* Cd2SSe, sheet, on the lattice of Sn2SSe: PBEsol mean nearest-neighbor separation 2.580 Å, z_max − z_min of the atomic positions 2.934 Å, average distance from the Cd site to its first coordination shell 2.831 Å